First-principles data

compound	space group	case	method	remark	result
ordered BaAg2ZnSi0.5Ge0.5	Pmm2, no. 25	1 + 1 superlattice	optB86b-vdW	-	density of states within about 0.4 eV of the Fermi energy 0.363 states/eV per atom
MoPt2-type Pt2W	-	-	WC	-	density of states within about 0.4 eV of the Fermi energy 0.528 states/eV per atom
Fe2In intermetallic	P-3m1, no. 164	-	LDA	-	density of states within about 0.4 eV of the Fermi energy 0.647 states/eV per atom; spin polarisation in the vicinity of the Fermi level -28.82 %; highest spin magnetic moment among all atomic sites 2.255 Bohr magnetons; E_MAE (easy axis > 0) -0.062 meV atom⁻¹; E_MCA/V (easy axis positive) -0.743 MJ/m³; M_orb for the most magnetic atomic species 0.055 Bohr magnetons
Ni3Cu intermetallic	Imm2, no. 44	-	r2SCAN-L	-	density of states within about 0.4 eV of the Fermi energy 1.204 states/eV per atom; spin polarisation in the vicinity of the Fermi level -60.64 %; highest spin magnetic moment among all atomic sites 0.550 Bohr magnetons
MnCo3 intermetallic	P4/mmm, no. 123	-	PBEsol	doubtful	density of states within about 0.4 eV of the Fermi energy 1.254 states/eV per atom
TaTiNb4Mo6 intermetallic	Cmmm, no. 65	1 + 1 superlattice	r2SCAN	-	density of states within about 0.4 eV of the Fermi energy 0.872 states/eV per atom
VFe2Pt2	C2/m	-	vdW-DF2	doubtful	density of states within about 0.4 eV of the Fermi energy 1.132 states/eV per atom; spin polarisation in the vicinity of the Fermi level -21.22 %; highest spin magnetic moment among all atomic sites 2.330 Bohr magnetons
InSn intermetallic	P-3m1, no. 164	2 + 2 superlattice	PBEsol	-	density of states within about 0.4 eV of the Fermi energy 0.523 states/eV per atom
PbBa8GeP2	P4/mmm, no. 123	2 + 2 superlattice	PBEsol	-	density of states within about 0.4 eV of the Fermi energy 0.649 states/eV per atom
HfZr2Pt3	Immm	-	vdW-DF2	-	density of states within about 0.4 eV of the Fermi energy 0.734 states/eV per atom
Rh3Pt	I4/mmm	-	HLE17	-	density of states within about 0.4 eV of the Fermi energy 1.691 states/eV per atom
TiWRu6Al4 intermetallic	Pmmm, no. 47	1 + 1 superlattice	r2SCAN	-	density of states within about 0.4 eV of the Fermi energy 0.448 states/eV per atom
Hf2Cu3 intermetallic	P4/nmm, no. 129	-	vdW-DF2	-	density of states within about 0.4 eV of the Fermi energy 0.456 states/eV per atom
FrCdAs (francium cadmium arsenide)	P-6m2, no. 187	-	r2SCAN	-	density of states within about 0.4 eV of the Fermi energy 0.082 states/eV per atom; modulus of rigidity (Hill average) 16.15 GPa; aggregate Young's modulus Y (VRH) 40.48 GPa; C11 68.79 GPa; C12 27.47 GPa; C13 7.84 GPa
A15 PdV3	-	-	PBEsol	-	density of states within about 0.4 eV of the Fermi energy 1.351 states/eV per atom
TaPt2Ni intermetallic	I4/mmm, no. 139	-	r2SCAN	-	density of states within about 0.4 eV of the Fermi energy 0.463 states/eV per atom
BaSrCaMg intermetallic	Pmm2, no. 25	3 + 3 superlattice	PBEsol	-	density of states within about 0.4 eV of the Fermi energy 1.176 states/eV per atom
HfTiC (hafnium titanium carbide)	R-3m, no. 166	2 + 2 superlattice	PBEsol	-	density of states within about 0.4 eV of the Fermi energy 0.470 states/eV per atom
C15 Cr2Hf	-	-	MS-B86bl	-	density of states within about 0.4 eV of the Fermi energy 0.713 states/eV per atom
Sr6Sn2O	P-3m1	-	optB86b-vdW	doubtful: the average over energy may be far from the value at the Fermi level itself, and can even change the other way	density of states within about 0.4 eV of the Fermi energy 0.314 states/eV per atom
ZrTaV4 intermetallic	F-43m, no. 216	1 + 1 superlattice	r2SCAN	-	density of states within about 0.4 eV of the Fermi energy 1.603 states/eV per atom; highest zone-center phonon frequency of the computed cell 291.0 1/cm
Ta4ReWMn2 intermetallic	Pmm2, no. 25	-	PBEsol	-	density of states within about 0.4 eV of the Fermi energy 0.492 states/eV per atom
ordered MnAl0.5In0.25Ga0.25	P4/mmm, no. 123	2 + 2 superlattice	r2SCAN	-	density of states within about 0.4 eV of the Fermi energy 0.574 states/eV per atom; spin polarisation in the vicinity of the Fermi level -35.41 %; highest spin magnetic moment among all atomic sites 3.566 Bohr magnetons
MnCoFe2 intermetallic	P4/mmm, no. 123	1 + 1 superlattice	PBEsol	-	density of states within about 0.4 eV of the Fermi energy 1.188 states/eV per atom; spin polarisation in the vicinity of the Fermi level 6.36 %; highest spin magnetic moment among all atomic sites 2.278 Bohr magnetons
AlB2-type molybdenum diboride	-	-	HSEsol	-	density of states within about 0.4 eV of the Fermi energy 0.396 states/eV per atom
Pt6AgAu intermetallic	P4/mmm, no. 123	3 + 3 superlattice	TM	-	density of states within about 0.4 eV of the Fermi energy 0.988 states/eV per atom
YRhIn2 intermetallic	Cmcm, no. 63	-	r2SCAN	-	density of states within about 0.4 eV of the Fermi energy 0.520 states/eV per atom
Pt2AuIn intermetallic	I4/mmm, no. 139	-	PBEsol	-	density of states within about 0.4 eV of the Fermi energy 0.297 states/eV per atom
SrMgCoGa2 intermetallic	P4/mmm, no. 123	-	HISS	-	density of states within about 0.4 eV of the Fermi energy 0.222 states/eV per atom; spin polarisation in the vicinity of the Fermi level 50.05 %
ordered Ta0.5Nb0.5Ir3	P-3m1, no. 164	2 + 2 superlattice	LAK	-	density of states within about 0.4 eV of the Fermi energy 0.353 states/eV per atom
Hf2CSe	R3m, no. 160	-	HSE06	-	density of states within about 0.4 eV of the Fermi energy 0.118 states/eV per atom
Pd2B (palladium boride)	Pnnm, no. 58	-	LDA+SOC	-	density of states within about 0.4 eV of the Fermi energy 0.274 states/eV per atom